PBEsol+D3 gives In4Ga4SSe7 (space group P3m1) a me* of 0.11 m₀.

rev-vdW-DF2 predicts that ordered Sn0.5Ge0.5S (space group Pmn21) (+1.8% shear strain between [001] and [100]) (remark: doubtful) has a me* of 0.30 m₀.